Computed values

| Formula | Symmetry | System | Method | Density of electronic states g(E) within roughly 0.2 eV on either side of the Fermi level [states/eV per atom] | Spin polarization near the Fermi level [%] | Maximum local spin moment [μB] |
|---|---|---|---|---|---|---|
| FeCo<sub>4</sub>Ni | P3m1, #156 | - | optB88-vdW | 0.962 | -59.34 | 2.352 |
| CrTi<sub>2</sub>HfN<sub>4</sub> | P2/m, #10 | +1.6% isotropic strain within the (001) plane | GGA-PBEsol | 0.501 | 10.38 | 2.193 |